a-InGaZnO4 (low density, 4.75 g/cc), O atom (neighbours Zn at 1.90 Å (which has 3 O), Ga at 1.94 Å (4 O), Zn at 1.98 Å (4 O), In at 2.48 Å (6 O)), defect-free, melt-quenched sample 2, broadened by 1 eV, energy scale aligned to the experimental peak of ZnO / LAK with a full core hole on r2SCAN geometries (remark: such values missed their lab check; a learned potential made the glass) / oxygen K-edge photoabsorption onset (defined by σ reaching 0.25 Mb) 532.13 eV / O K-edge XAS centroid (528–548 eV) 538.29 eV / location of the 1st of 3 maxima in the O K-edge absorption cross-section 534.4 eV / hν at the 2nd of 3 O K-edge absorption maxima 536.6 eV / photon energy at the 3rd of 3 O K-edge absorption maxima 545.4 eV
O3 adsorbed on α-cristobalite SiO2(101) with 4.9 single silanols per nm², coverage 0.61 per nm², intact / r2SCAN+rVV10 / surface deformation energy 0.07 eV / adsorbate deformation energy 0.00 eV / adsorbate-surface interaction energy E_int at the adsorbed geometry -0.41 eV / E_ads,nl (nonlocal dispersion part of the adsorption energy) -0.13 eV / ΔZPVE upon adsorption 0.03 eV / harmonic wavenumber of the highest-frequency adsorbate mode 1242 cm-1
a-HfO2 (6.7 OH/nm²), reaction O-H* + MoOF4 → O-MoF4(OH)*, surface cell area 1.19 nm², p = 10 Pa / transition-state theory on r2SCAN+rVV10 (remark: this method missed its lab check on sticking probabilities; a higher saddle may lie on the way; includes a rearrangement of the surface; one patch of a glass that a learned potential made; other bonds change too; the adsorbed molecule has a nearly broken bond; the saddle may be that of another motion; with estimated vibrations) / base-10 logarithm of the Arrhenius A factor for reaction from the adsorbed precursor state in s⁻¹ at 250 °C 13.8 / log10(k/s⁻¹) from the adsorbed state at 250 °C 0.2
c-elemental silicon, Cr–C complex (Cr(i)–C(Si)), charge 0, spin 2, about Cs symmetry, nucleus: Si with 3 Si at 2.31 to 2.36 Å and 1 Cr at 2.39 Å, 2.39 Å from the atom with the most spin / HSE06 (remark: the isotropic part lacks core polarization) / eigenvalue of A(²⁹Si) closest to zero 37.3 MHz / ²⁹Si A-tensor principal component of second-largest magnitude 39.8 MHz / ²⁹Si A-tensor eigenvalue of greatest magnitude 51.4 MHz
Cl* on Mo(111) / r2SCAN+rVV10//rev-vdW-DF2 (remark: the same calculation in rev-vdW-DF2 missed its lab check) / surface binding energy of the adsorbate, E_b (negative if bound) -4.60 eV / ΔE_f [HCl(g)/H2(g) reference] -2.33 eV
CHOH on EtCp-precovered Ru(0001) (1.3 EtCp/nm²), surface cell area 1.59 nm² / RPBE//rev-vdW-DF2 (remark: the same calculation in rev-vdW-DF2 missed its lab check on clean surfaces; an adsorbed state may be short-lived) / formation energy relative to CH4(g), H2O(g) and H2(g) 2.14 eV